Calculated properties

Calculations on the TS for inward diffusion of Cl into Si-terminated tetragonal MoSi2(112) (1.2 Cl atoms/nm², between its most stable site on the surface and that up to 2.15 Å deep) with rev-vdW-DF2 (remark: the saddle leads to a state with a displaced host atom) yield a perpendicular height of chlorine measured from the outermost atoms of the clean surface of -2.03 angstrom, a nearest-neighbor Cl–Mo distance of 2.31 angstrom, a nearest-neighbor Cl–Si distance of 2.35 angstrom and a Bader net atomic charge Q(Cl) of -0.75 e.